According to PBEsol on HSE06 geometries, the Li_i–Al_Hf pair in monoclinic HfO2 (space group P21/c, #14) (charge +1, spin 1/2, about C1 symmetry, nucleus: O with 3 Hf at 2.05 to 2.12 Å, 4.93 Å from the atom with the most spin) (remark: the sign means little, as η is near 1) has a ¹⁷O C_Q of -0.46 MHz.
According to r²SCAN on HSE06 geometries, a Ni_Zr center in monoclinic O2Zr (space group P21/c, #14) (charge -1, spin 1/2, about C1 symmetry, nucleus: O with 3 Zr at 2.13 to 2.39 Å and 1 Ni at 2.19 Å, 2.19 Å from the atom with the most spin) has a ¹⁷O C_Q of -2.97 MHz and a Voronoi atomic spin population ρ of -0.015 electrons.
According to r²SCAN on HSE06 geometries, an Ir_i center in α-quartz O2Si (charge +2, spin 1/2, about C1 symmetry, nucleus: O with 2 Si at 1.68 to 1.70 Å and 1 Ir at 2.19 Å, 2.19 Å from the atom with the most spin) has a ¹⁷O C_Q of 6.34 MHz and a Voronoi atomic spin population ρ of 0.003 electrons.
At the r²SCAN on HSE06 geometries level, Be on Ga's site next to interstitial H in beta-Ga2O3 (space group C2/m) (charge +1, spin 1/2, on the Ga site with 4 O at a mean 1.84 Å, about C1 symmetry, nucleus: O with 3 Ga at 1.87 to 1.99 Å, 2.41 Å from the atom with the most spin) shows a ¹⁷O C_Q of 0.94 MHz and a Voronoi atomic spin population ρ of 0.251 electrons.
According to r²SCAN on HSE06 geometries, the O_i–Ge_Y pair in cubic O3Y2 (space group Ia-3, #206) (charge 0, spin 1/2, on the Y site with 6 O at a mean 2.28 Å, about C1 symmetry, nucleus: O with 1 Ge at 1.75 Å and 3 Y at 2.43 to 3.03 Å, 2.19 Å from the atom with the most spin) (remark: this charge is never the stable one) has a ¹⁷O C_Q of -6.55 MHz and a Voronoi atomic spin population ρ of 0.153 electrons.
According to r²SCAN on HSE06 geometries, an Os_Zn center in wurtzite OZn (space group P63mc, #186) (charge +1, spin 3/2, about Cs symmetry, nucleus: O with 3 Zn at 1.95 to 2.07 Å and 1 Os at 1.96 Å, 1.96 Å from the atom with the most spin, mean of 2 alike) (remark: the ground state is unsure; the sign means little, as η is near 1) has a ¹⁷O C_Q of -1.62 MHz.
According to DD-PBE0 on HSE06 geometries, a Mn_Hf center in HfO4Zr (space group Pc, #7) (polar orthorhombic phase, Hf and Zr in alternate (001) planes, charge -1, spin 2, about C1 symmetry, nucleus: O with 1 Mn at 1.97 Å, 1 Hf at 2.07 Å and 1 Zr at 2.20 Å, 1.97 Å from the atom with the most spin) (remark: the sign means little, as η is near 1) has a ¹⁷O C_Q of -3.31 MHz.
According to r²SCAN on HSE06 geometries, the Cu_i–Ga_Al pair in corundum (Al2O3) (charge +3, spin 1, about C1 symmetry, nucleus: O with 4 Al at 1.91 to 2.13 Å and 1 Cu at 1.92 Å, 1.92 Å from the atom with the most spin) has a ¹⁷O C_Q of -3.29 MHz and a Voronoi atomic spin population ρ of 0.158 electrons.
At the r²SCAN on HSE06 geometries level, Tc on Ti's site in rutile TiO2 (space group P42/mnm) (charge +2, spin 1/2, about C2 symmetry, nucleus: O with 3 Ti at 1.90 to 2.04 Å, 3.57 Å from the atom with the most spin, mean of 2 alike) (remark: the sign means little, as η is near 1) shows a ¹⁷O C_Q of -1.36 MHz.
According to r²SCAN on HSE06 geometries, a Cu_Hf center in zircon-type HfO4Si (charge 0, spin 3/2, about Cs symmetry, nucleus: O with 1 Si at 1.63 Å, 1 Cu at 1.99 Å and 1 Hf at 2.14 Å, 1.99 Å from the atom with the most spin, mean of 2 alike) (remark: a lower, rearranged state exists; the ground state is unsure) has a ¹⁷O C_Q of 5.07 MHz and a Voronoi atomic spin population ρ of 0.224 electrons.